Computed values

Task: estimate the RPBE on rescaled rev-vdW-DF2 geometries result for Si-terminated C54-TiSi2(111) with subsurface interstitial C (axes a < b < c, 1.5 C atoms/nm², most stable site 2.15 to 4.3 Å deep) (remark: the same calculation in rev-vdW-DF2 missed its lab check on pure metals; the clean surface is partly reconstructed).
Answer: absorption energy (C taken from gaseous CH4 minus 2 H2, negative if exothermic) 3.38 eV

Task: estimate the r²SCAN+rVV10 on rescaled rev-vdW-DF2 geometries result for subsurface N interstitial at the Al-terminated θ-CuAl2(001) surface (most stable subsurface site within 2.15 Å of the surface, 1.4 N per nm²) (remark: the same calculation in rev-vdW-DF2 missed its lab check on pure metals).
Answer: absorption energy (N taken from gaseous NH3 minus 3/2 H2, negative if exothermic) 0.37 eV and energy relative to N on the surface 0.99 eV

Task: estimate the BEEF-vdW on rescaled rev-vdW-DF2 geometries result for interstitial O in the subsurface of Al/Ni-terminated NiAl(110) (O: 1.4 at./nm², strongest-binding site 2.15–4.3 Å deep) (remark: the same calculation in rev-vdW-DF2 missed its lab check on pure metals).
Answer: absorption energy (O taken from gaseous H2O minus H2, negative if exothermic) 1.50 eV and energy relative to O on the surface 2.26 eV

Q: What does rev-vdW-DF2 give for interstitial C in the subsurface of Co/Si-terminated CoSi2(110) (most stable subsurface site within 2.15 Å of the surface, 1.2 C per nm²) (remark: this method missed its lab check on pure metals)?
A: The absorption energy (C taken from gaseous CH4 minus 2 H2, negative if exothermic) is 2.81 eV and the energy relative to C on the surface is 0.44 eV.

Q: What does r²SCAN+rVV10 on rescaled rev-vdW-DF2 geometries give for subsurface fluorine occupying an interstitial position in Cu(111) (most stable subsurface site within 2.15 Å of the surface, 2.0 F per nm²) (remark: the same calculation in rev-vdW-DF2 missed its lab check on pure metals)?
A: The absorption energy (F taken from gaseous HF minus ½ H2, negative if exothermic) is 2.44 eV and the energy relative to F on the surface is 2.94 eV.

Task: estimate the r²SCAN+rVV10 on rescaled rev-vdW-DF2 geometries result for subsurface hydrogen occupying an interstitial position in Rh(110) (most stable subsurface site within 2.15 Å of the surface, 1.6 H per nm²) (remark: the same calculation in rev-vdW-DF2 missed its lab check on pure metals).
Answer: absorption energy (H taken from gaseous ½ H2, negative if exothermic) 0.23 eV and energy relative to H on the surface 0.72 eV

Task: estimate the rev-vdW-DF2 result for subsurface carbon occupying an interstitial position in Ir(100) (C: 1.7 at./nm², strongest-binding site 2.15–4.3 Å deep) (remark: this method missed its lab check on pure metals; the real surface reconstructs, unlike this one).
Answer: absorption energy (C taken from gaseous CH4 minus 2 H2, negative if exothermic) 3.37 eV and energy relative to C on the surface 2.47 eV

Q: What does r²SCAN+rVV10 on rescaled rev-vdW-DF2 geometries give for N absorbed interstitially just under the Al-terminated RuAl(100) surface (N: 1.4 at./nm², strongest-binding site 2.15–4.3 Å deep) (remark: the same calculation in rev-vdW-DF2 missed its lab check on pure metals)?
A: The absorption energy (N taken from gaseous NH3 minus 3/2 H2, negative if exothermic) is 1.36 eV and the energy relative to N on the surface is 1.06 eV.

Task: estimate the r²SCAN+rVV10 on rescaled rev-vdW-DF2 geometries result for subsurface interstitial N under the Si-terminated hexagonal MoSi2(10-11) surface (N: 1.4 at./nm², strongest-binding site 2.15–4.3 Å deep) (remark: the same calculation in rev-vdW-DF2 missed its lab check on pure metals).
Answer: absorption energy (N taken from gaseous NH3 minus 3/2 H2, negative if exothermic) 2.98 eV and energy relative to N on the surface 2.53 eV

Task: estimate the RPBE on rescaled rev-vdW-DF2 geometries result for subsurface carbon occupying an interstitial position in Nb(110) (C: 1.6 at./nm², strongest-binding site 2.15–4.3 Å deep) (remark: the same calculation in rev-vdW-DF2 missed its lab check on pure metals).
Answer: absorption energy (C taken from gaseous CH4 minus 2 H2, negative if exothermic) 0.57 eV and energy relative to C on the surface -0.03 eV

Task: estimate the r²SCAN+rVV10 on rescaled rev-vdW-DF2 geometries result for subsurface oxygen occupying an interstitial position in Pd(100) (most stable subsurface site within 2.15 Å of the surface, 1.6 O per nm²) (remark: the same calculation in rev-vdW-DF2 missed its lab check on pure metals).
Answer: absorption energy (O taken from gaseous H2O minus H2, negative if exothermic) 2.20 eV and energy relative to O on the surface 1.27 eV

Q: What does RPBE on rescaled rev-vdW-DF2 geometries give for subsurface carbon occupying an interstitial position in Ru(10-10) (most stable subsurface site within 2.15 Å of the surface, 1.4 C per nm²) (remark: the same calculation in rev-vdW-DF2 missed its lab check on pure metals)?
A: The absorption energy (C taken from gaseous CH4 minus 2 H2, negative if exothermic) is 2.51 eV and the energy relative to C on the surface is 0.74 eV.